Within r2SCAN meta-GGA, Fr3Pb2F7 (No. 139) is found to have a per-atom electron population of the occupied Pb(6s) states of 1.9, an occupied Pb 6s band center relative to the valence band maximum of -5.59 eV, a per-atom electron population of the occupied Pb(6p) states of 0.7, an occupied Pb 6p band center relative to the valence band maximum of -4.59 eV, a per-atom electron population of the occupied F(2p) states of 5.7 and an occupied F 2p band center relative to the valence band maximum of -3.52 eV.
Within r2SCAN meta-GGA, Mo2Ni8Pd (No. 12) is found to have a per-atom electron population of the occupied Mo(4d) states of 5.4, an occupied Mo 4d band center relative to the Fermi level of -3.19 eV, a per-atom electron population of the occupied Ni(3d) states of 8.8, an occupied Ni 3d band center relative to the Fermi level of -2.09 eV, a per-atom electron population of the occupied Pd(4d) states of 9.3 and an occupied Pd 4d band center relative to the Fermi level of -3.51 eV.
Within r2SCAN meta-GGA, Zr3PtC (No. 63) is found to have a per-atom electron population of the occupied Zr(4d) states of 2.9, an occupied Zr 4d band center relative to the Fermi level of -2.25 eV, a per-atom electron population of the occupied Pt(5d) states of 8.8, an occupied Pt 5d band center relative to the Fermi level of -3.89 eV, a per-atom electron population of the occupied C(2p) states of 3.3 and an occupied C 2p band center relative to the Fermi level of -2.94 eV.
Within r2SCAN meta-GGA, Co5RhGa6 (No. 65) is found to have a per-atom electron population of the occupied Ga(4p) states of 2.3 and an occupied Ga 4p band center relative to the Fermi level of -4.61 eV.
Ba3ZrTi2O9 (P-3m1) was studied in r2SCAN meta-GGA, where its per-atom electron population of the occupied O(2p) states equals 5.1 and its occupied O 2p band center relative to the valence band maximum equals -1.91 eV.
NaFe3(PO4)3 (No. 15) was studied in r2SCAN+U, where its per-atom electron population of the occupied Fe(3d) states equals 5.8, its occupied Fe 3d band center relative to the valence band maximum equals -6.11 eV, its per-atom electron population of the occupied P(3p) states equals 1.0, its occupied P 3p band center relative to the valence band maximum equals -6.79 eV, its per-atom electron population of the occupied O(2p) states equals 5.1 and its occupied O 2p band center relative to the valence band maximum equals -4.56 eV.
LiPaPN (No. 129) was studied in r2SCAN meta-GGA, where its per-atom electron population of the occupied N(2p) states equals 3.6 and its occupied N 2p band center relative to the valence band maximum equals -3.83 eV.
Pd4BiAs3 (No. 44) was studied in r2SCAN meta-GGA, where its per-atom electron population of the occupied As(4s) states equals 1.7, its occupied As 4s band center relative to the Fermi level equals -11.45 eV, its per-atom electron population of the occupied As(4p) states equals 3.4 and its occupied As 4p band center relative to the Fermi level equals -4.15 eV.
Rb2Ni3F8 (No. 12) was studied in r2SCAN+U, where its per-atom electron population of the occupied Rb(4p) states equals 6.0, its occupied Rb 4p band center relative to the valence band maximum equals -8.17 eV, its per-atom electron population of the occupied Ni(3d) states equals 8.1, its occupied Ni 3d band center relative to the valence band maximum equals -1.77 eV, its per-atom electron population of the occupied F(2p) states equals 5.8 and its occupied F 2p band center relative to the valence band maximum equals -2.88 eV.
Within r2SCAN meta-GGA, K2BaBe2H8 (No. 166) is found to have a per-atom electron population of the occupied K(3p) states of 6.0, an occupied K 3p band center relative to the valence band maximum of -12.27 eV, a per-atom electron population of the occupied Ba(5p) states of 6.0, an occupied Ba 5p band center relative to the valence band maximum of -10.94 eV, a per-atom electron population of the occupied H(1s) states of 1.2 and an occupied H 1s band center relative to the valence band maximum of -1.28 eV.
Within r2SCAN meta-GGA, Pd3SbP (No. 14) is found to have a per-atom electron population of the occupied P(3p) states of 3.5 and an occupied P 3p band center relative to the Fermi level of -5.18 eV.
TlCaCeBr6 (P-31c) was studied in r2SCAN+U, where its per-atom electron population of the occupied Br(4p) states equals 5.5 and its occupied Br 4p band center relative to the valence band maximum equals -2.29 eV.